At the r2SCAN meta-GGA level, TiGeO₄ (Cmmm) (uniaxial [001] strain of +0.75%) shows a total energy per atom referenced to zero strain of 0.694 meV per atom and a σ (uniaxial, tension positive) of 3.150 GPa.
As measured, unstrained MoTe2 (P63/mmc) has a density of 7780 kg/m³. As measured, unstrained MoTe2 (trigonal prismatic coordination, P63/mmc) has a = 3.517 Å. According to r²SCAN+rVV10, 2H-MoTe₂ (uniaxial [1-100] strain of -0.5%) has a unit-cell parameter a of 3.530 angstrom, a lattice parameter c of 14.20 angstrom, a crystallographic density Dx of 7.590 g/cm^3, an average nearest-neighbor distance ⟨dNN⟩ of 2.717 angstrom, a minimum distance from Te to its nearest neighbors of 2.717 angstrom and a longest Te–X distance (X = first-shell neighbor) of 2.721 angstrom.
At the PET-OMat-S (machine-learned potential) level, MgMoCu₂ (P4/mmm) shows a c44 of 93.22 GPa, a νH of 0.321, an aggregate compressional wave velocity VP of 5.006 km s⁻¹, a speed of sound (shear waves, polycrystal) of 2.571 km s⁻¹ and a Debye temperature from elastic constants of 353.1 K.
According to r2SCAN meta-GGA, monoclinic Y₂O₃ (shear strain of +1.12% between the [100] and [010] directions) has a total energy per atom referenced to zero strain of 0.536 meV per atom and a shear stress σs of 1.115 GPa.
At the r²SCAN+rVV10 level, AgCd₂GaO₄ (I-42m) shows a density of states N(E) averaged over approximately EF ± 0.2 eV of 0.189 states/eV per atom.
At the r2SCAN meta-GGA level, AgAuIn2Se4 (I-4) shows a formation enthalpy of -0.46 eV per atom.
At the r²SCAN+D3(BJ)-ATM level, BaSnF₆ (R-3m) shows a calculated lowest direct bandgap of 6.132 eV.
According to DFT (PBEsol), Cd₄SiGeO₈ (F-43m) (remark: doubtful) has an εs of 11.7.
According to PET-OMat-S (machine-learned potential), HfZr₂MoN₄ (P3m1) has a VRH shear modulus G of 112.5 GPa, an E_Hill of 293.1 GPa, a c11 of 411.1 GPa, a c12 of 154.7 GPa, a c13 of 171.8 GPa and a c33 of 410.0 GPa.
According to DFT (PBEsol), Hf₂MoNi (P4/mmm) (keeping the Hf₂MoPd lattice) (remark: doubtful: differences from other cells or methods may come from unequal k-meshes, smearings or other settings) has a minimum optical phonon frequency ω_min at the Γ point (imaginary modes negative) of 71.14 1/cm.
According to WC, K₆AgAuO₂ (P-6m2) has a calculated band-gap energy of 0.95 eV.
At the DFT (PBEsol) level, KNaSr₂Br₆ (R3) shows an incompressibility of 19 GPa.
According to SOGGA, ScGaAl2N4 (R3m) (+2.25% biaxial strain in the (0001) plane, other dimensions held) has a total energy per atom referenced to zero strain of 14.89 meV per atom and an average in-plane stress (σxx + σyy)/2 (tensile > 0) of 8.942 GPa.
According to rMS-RPBEl, Ti2NbZn (Fm-3m) has a V/N of 16.3 Å³ per atom.
According to optB88-vdW, VGe (P2₁3) has a density of states N(E) averaged over approximately EF ± 0.2 eV of 0.594 states/eV per atom.
At the WC level, Mg₂PbSnS₄ (P2/m) shows a reciprocal of the direction-averaged inverse hole effective mass of 0.321 m₀.